{"formula": "Pd(001)/P4mm-KNbO3(001)/Pd(001) junction in short circuit", "case": "17 cation planes thick, ending in NbO2, fcc Pd strained to fit the film, abrupt single-domain model, at the interface that the polarization points away from", "xc": "r2SCAN+rVV10", "remark": "not checked against measurements", "2D density of O(film)···Pd(electrode) close contacts [per nm²]": 12.7, "minimum O(film)–Pd(electrode) interatomic distance d_min [angstrom]": 2.19, "mean separation of film O and electrode Pd atoms in contact across the interface [angstrom]": 2.19, "2D density of Nb(film)···Pd(electrode) close contacts [per nm²]": 25.4, "minimum Nb(film)–Pd(electrode) interatomic distance d_min [angstrom]": 3.00, "mean separation of film Nb and electrode Pd atoms in contact across the interface [angstrom]": 3.00}